First-principles data

the gas-phase reaction CH3C(O)OH + SiCl(OSiH3)3 → HCl + Si(OSiH3)3(OC(O)(CH3)) (second reactant: a molecular model of a chloride; surface modeled: silica) was studied in ωB97M-V//ωB97X-D3(BJ) (remark: not checked against measurements), where its reaction Gibbs free energy (T = 100 °C, p = 1 bar) equals -0.1 kJ mol⁻¹, its reaction Gibbs free energy (T = 200 °C, p = 1 bar) equals 3.6 kJ mol⁻¹, its reaction Gibbs free energy (T = 300 °C, p = 1 bar) equals 7.1 kJ mol⁻¹ and its reaction Gibbs free energy (T = 400 °C, p = 1 bar) equals 10.4 kJ mol⁻¹.
the gas-phase reaction HfCl4 + SiF(OSiH3)3 → HfCl3F + SiCl(OSiH3)3 (second reactant: a molecular model of a fluoride; surface modeled: silica) was studied in ωB97M-V//ωB97X-D3(BJ) (remark: not checked against measurements), where its reaction Gibbs free energy (T = 100 °C, p = 1 bar) equals 19.1 kJ mol⁻¹, its reaction Gibbs free energy (T = 200 °C, p = 1 bar) equals 17.3 kJ mol⁻¹, its reaction Gibbs free energy (T = 300 °C, p = 1 bar) equals 15.4 kJ mol⁻¹ and its reaction Gibbs free energy (T = 400 °C, p = 1 bar) equals 13.6 kJ mol⁻¹.